DFT results

| compound | symmetry | functional | remark | net magnetic moment μ [Bohr magnetons per atom] |
|---|---|---|---|---|
| Si8Te7S | R3m | r2SCAN+rVV10 | - | 0.0 |
| rhombohedral zirconium nitride Zr$_{4}$N$_{3}$ | R$\bar{3}$m, rhombohedral | DFT-r2SCAN | the magnetic order is undecided | 0.1 |